[PBEsol] CeAgSi2 [Cmcm], (001) surface, 4.1 Å film: density of states N(E) averaged over approximately E_F ± 0.2 eV = 2.168 states/eV per atom, near-E_F spin polarization = 68.08 %, highest spin moment of any atom = 0.531 Bohr magnetons
[r2SCAN] GaSe, Te substituting for Se (site 1 of 3) in a sheet, 1 in 18: calculated largest E_g near the Fermi energy = 2.270 eV, calculated E_gap (HOMO-LUMO) = 2.270 eV
[PBEsol] MnHfF6 [Fm-3m], neutral vacancy on the manganese sublattice (VMn), pure-element reservoirs, 32-atom supercell: formation energy = 5.4 eV
[LDA] MnNiS4 [C2/m]: cell volume per atom = 15 Å^3/atom
[HSE06] YTaIr2Sb2(010) surface [Pmn2_1], 9.0 Å thick: calculated lowest direct bandgap = 0.306 eV
[PBEsol] LaAuCu2, (11-20) surface slab, slab thickness of about 9 Å, surface indexed in the ordered cell: work function = 3.8 eV
[optPBE-vdW] La2TaN3O [Immm], neutral vacancy on the tantalum sublattice (VTa), pure-element reservoirs, 35-atom supercell (remark: doubtful: it includes the strain energy of another functional's geometry): formation energy = 10.6 eV
[r2SCAN] Ni2Cu [C2/c], (100) surface, 9.5 Å film (remark: doubtful): surface energy σ = 2.3 J m-2
[r2SCAN] L12 VRh3(111) surface, 8.7 Å thick: work function = 5.0 eV
[MACE-MPA-0 (machine-learned potential)] Zr8Cu2FeNi [P422]: S-wave velocity of the polycrystalline material = 1.815 km/s, Debye temperature (elastic) = 229.5 K
[r2SCAN+D3(BJ)] 4Hb-tantalum disulphide: unit cell dimension a = 3.342 Å, lattice parameter c = 23.76 Å; vs observed: a = 3.332, c = 23.62 Å (4Hb)
[PET-MAD-S 1.6 (machine-learned potential)] Ti6CN2 [P4_2/mnm]: formation enthalpy = -1.3 eV per atom
[PBEsol] PbTe2(001) surface [Pa-3], 11.4 Å thick: ionisation energy = 4.2 eV
[PBEsol] Ta4W3 [Fmmm] (remark: doubtful: it relaxed to a cell whose proportions differ from the given one's by over 8%): density of states N(E) averaged over approximately E_F ± 0.4 eV = 0.794 states/eV per atom
[r2SCAN+SOC] Ti3Nb3GeSi2 [P-62m]: density of states N(E) averaged over approximately E_F ± 0.4 eV = 0.735 states/eV per atom
[N12] PtAlO4 [I4_1md], fluorine-for-oxygen substitution (FO) (next to 2 Al and 1 Pt), 1 out of 16: density of states N(E) averaged over approximately E_F ± 0.4 eV = 0.423 states/eV per atom